Simulation summary

We ran r²SCAN on tetragonal ScPt$_{2}$Zn in I4/mmm, no. 139 and found that its a-axis lattice constant is 4.103 Å, its c-axis length is 7.426 Å, its mass density is 13.29 g/cm³ and its average nearest-neighbor distance ⟨d$_{NN}$⟩ is 2.767 Å.

We ran HSE on L12 ScIr3 in Pm-3m and found that its near-Fermi-level density of states (DOS, window half-width ≈ 0.2 eV) is 0.790 states/eV per atom and its ⟨v$_{F}$⟩ is 4.580 10⁵ m/s.

We ran GGA-PBEsol on rhombohedral Pb$_{2}$MgSnTe$_{4}$ in R$\bar{3}$m, no. 166 and found that its V/N is 31.0 Å3/atom.

When tetragonal WRuNi$_{2}$ in P4/mmm, no. 123 is calculated with r²SCAN, the V/N is 12.5 Å3/atom.

We ran r²SCAN on rhombohedral CdSnGe$_{2}$O$_{6}$ in R3, no. 146 and found that its calculated smallest valence-to-conduction band gap at the same k-point is 2.250 eV.

When Ba2NaAuO4 in P4/mmm is calculated with GGA-PBEsol, the Hill-averaged shear modulus G$_{H}$ is 46.31 GPa, the Young's modulus (Voigt–Reuss–Hill average) is 117.4 GPa, the Hill-averaged Poisson ratio is 0.268, the speed of sound (longitudinal, polycrystalline) is 4.540 km s⁻¹ and the shear sound speed (polycrystalline) is 2.558 km s⁻¹.

We ran PET-OMat-S (machine-learned potential) on tetragonal Y$_{4}$Au$_{3}$Li in P4/mmm, no. 123 (biaxially strained by -2.4% in the (001) plane) and found that its lowest zone-centre optic mode frequency (negative when imaginary) is 36.01 cm-1.

We ran revTPSS on trigonal MgSrAu$_{2}$Zn$_{2}$ in P$\bar{3}$m1, no. 164 and found that its V/N is 20.5 Å3/atom.